Simulation summary

* TiWC (Cm): LDA mean density of states in a window of roughly ±0.2 eV centred on E_F 0.428 states/eV per atom
* rock-salt TaC (Fm-3m): HSE06 mean density of states in a window of roughly ±0.2 eV centred on E_F 0.258 states/eV per atom, average band velocity magnitude at E_F 11.70 10⁵ m/s
* Ta₂HfMoP₄ (P3m1), using the Ta₂NbMoP₄ cell parameters: PBEsol mean density of states in a window of roughly ±0.2 eV centred on E_F 0.270 states/eV per atom
* TiNiCuAl (F-43m), +1% biaxial strain in the (001) plane: r2SCAN mean density of states in a window of roughly ±0.2 eV centred on E_F 0.485 states/eV per atom, average band velocity magnitude at E_F 3.254 10⁵ m/s, strain energy per atom 1.441 meV per atom, average in-plane stress (σ_xx + σ_yy)/2 (tensile > 0) 1.753 GPa
* Ni₃Co₂Cu (P-3m1): r2SCAN+rVV10 mean density of states in a window of roughly ±0.2 eV centred on E_F 0.995 states/eV per atom, spin polarization near E_F -68.84 %, largest on-site spin moment 2.091 μB
* IrNiCu (I4mm), at 2.5 GPa: PBEsol mean density of states in a window of roughly ±0.2 eV centred on E_F 1.290 states/eV per atom, average band velocity magnitude at E_F 2.634 10⁵ m/s
* TiNiP (P6₃/mmc): r2SCAN mean density of states in a window of roughly ±0.2 eV centred on E_F 0.637 states/eV per atom, Drude ħω_p (rms average over x, y and z) 3.705 eV, Drude ħω_p (ab-plane component) 3.424 eV, ω_p ∥ c 4.211 eV, bulk resistivity × MFP, directional mean 11.92 10⁻¹⁶ Ω m², (ρλ)_ab 13.43 10⁻¹⁶ Ω m²
* NiCuTe (F-43m), at 5 GPa: HSE06 mean density of states in a window of roughly ±0.2 eV centred on E_F 0.367 states/eV per atom, average band velocity magnitude at E_F 8.403 10⁵ m/s
* YbIn2Sb2 (P-3m1): PBEsol+SOC mean density of states in a window of roughly ±0.2 eV centred on E_F 0.573 states/eV per atom
* rutile vanadium dioxide (P4₂/mnm), at 2.5 GPa: PBEsol mean density of states in a window of roughly ±0.2 eV centred on E_F 0.499 states/eV per atom, spin polarization near E_F 79.13 %, largest on-site spin moment 0.852 μB
* Ta3Mo2 (R-3m): rMS-RPBEl mean density of states in a window of roughly ±0.2 eV centred on E_F 0.726 states/eV per atom
* BaAgI₅Br (P1): r2SCAN (remark: doubtful: the average over energy may be far from the value at the Fermi level itself, and can even change the other way) mean density of states in a window of roughly ±0.2 eV centred on E_F 0.580 states/eV per atom